Calculated properties

Within HSE06, Si8P7N (Cm) (remark: doubtful: the cell and its end members may not have kept one structure) is found to have a mixing enthalpy with respect to Pnnm SiN and Pnnm SiP of 79.68 meV atom⁻¹.